Computed values

[RPBE] a regular Hf-O bond near the interface of monoclinic HfO2(001) on amorphous SiO2, 0.1 Å into the monoclinic HfO2 from interface 2, total charge 0, reaction: among the atoms of Hf-O + H2, a step that breaks Si-O and H-H and forms Si-H, Si-O and O-H (remark: one path at one site in one model; not checked against measurements): energy of the initial state relative to the neutral site alone and H2 in the gas = 0.19 eV, energy of the final state relative to the neutral site alone and H2 in the gas = 1.58 eV
[LC-ωPBE-D3(BJ)/SMD//B3LYP-D4] the aqueous cleavage of the Si-O bond of Si(OH)3-OB(OH)3⁻ (a cluster model of borosilicate glass) by F⁻ with NH4⁺, 3 further explicit waters, etchant at 1 mol/L, its parts already together, associative path (remark: this method missed its lab check): Gibbs energy of the reactant complex relative to the separated reactants (25 °C) = 8.0 kJ/mol, Gibbs energy of the first transition state relative to the separated reactants (Si-F forms, 25 °C) = 52.9 kJ/mol, Gibbs energy of the first intermediate relative to the separated reactants (adduct, 25 °C) = 40.6 kJ/mol, Gibbs energy of the second intermediate relative to the separated reactants (adduct, 25 °C) = 44.3 kJ/mol, Gibbs energy of the third transition state relative to the separated reactants (Si-O breaks, 25 °C) = 54.9 kJ/mol, Gibbs energy of the product complex relative to the separated reactants (25 °C) = 35.4 kJ/mol